DFT results

Q: What does r²SCAN give for Nb at the coincidence interface of Rh(111) with Ta-terminated WC-type TaN(0001) (one solute atom per 1.00 nm², matched at 16:13 surface cells, rotated by 13.9°, TaN strained by 1.5% and 1.5%) (remark: not checked against measurements; an idealized interface, with no sites tried inside the TaN; the host has moments that may be an artifact; the conductor would break within itself first)?
A: The solute free-surface segregation energy, Rh fracture surface vs bulk Rh substitutional site (negative if favourable) is -0.31 eV.

Q: What does r²SCAN give for Ni at the Rh(111)/TiN(001) coincidence interface (solute coverage 1 atom per 1.00 nm², 16:11 coincidence cell, 4.3° rotation, TiN strained 2.4% and -0.8%) (remark: not checked against measurements; an idealized interface, with no sites tried inside the TiN; the host has moments that may be an artifact)?
A: The surface segregation energy, substitutional solute in bulk Rh to the TiN fracture surface, negative if bound is 1.95 eV.

Q: What does r²SCAN give for magnesium at the coincidence-lattice interface of rhodium (111) with the oxygen-terminated (0001) face of α-quartz SiO$_2$ (solute coverage 1 atom per 0.81 nm², 13:4 coincidence cell, 13.9° rotation, SiO$_2$ strained -1.5% and -1.5%) (remark: not checked against measurements; an idealized interface, with no sites tried inside the SiO2; a lower, rearranged form isn't counted; the host has moments that may be an artifact; the fracture surfaces are metastable; the bare oxygen-rich face may have a lower form)?
A: The solute free-surface segregation energy, Rh fracture surface vs bulk Rh substitutional site (negative if favourable) is -0.71 eV.

Task: estimate the r²SCAN result for Ag at the Σ9 (114)[1-10] symmetric tilt grain boundary in fcc Rh (one solute atom per 1.23 nm²) (remark: not checked against measurements; the host has moments that may be an artifact; the fracture surfaces are metastable).
Answer: E(solute at its most stable site on either fracture surface) − E(solute on a substitutional site in bulk Rh) -1.55 eV